Computed values

We ran r²SCAN on Ba2SrRuO6 (Fm-3m) and found that its formation energy per atom is -2.3 eV per atom.
When BaNa4Si2Se6 (C2) is calculated with r2SCAN+rVV10, the formation energy per atom is -1.3 eV per atom.
When BiRbGeO4 (P2_1/m) is calculated with r²SCAN, the formation energy per atom is -1.7 eV per atom.
When Au4TiMg (P4/mmm) is calculated with r²SCAN, the formation energy per atom is -0.5 eV per atom.